crystal, case, functional, remark, "ΔV_rel (q = -1, EF = EV) [Å^3]", defect relaxation volume in charge state -1 at EF = E_CBM [Å^3]
sinoite (Si2N2O), "interstitial phosphorus (P_i), lowest-energy structure on the migration pathway", r2SCAN, not checked against measurements, 13.6, 3.0